- BaPtGa3 (I4mm): TM electronic DOS in a window of about ±0.2 eV centered on the Fermi energy 0.477 states/eV per atom
- CaLaSe2 (P4/mmm): r²SCAN ρ(300 K) 18.2 uOhm cm
- ordered Ti0.75Hf0.25Zn (P4/mmm, No. 123): MACE-MPA-0 (machine-learned potential) ΔHf -0.19 eV/atom
- Na2Ni2PdSe4 (C2/m): r2SCAN+rVV10 (remark: doubtful: the gap is so narrow that the bands may be inverted) electron band mass 0.44 m_0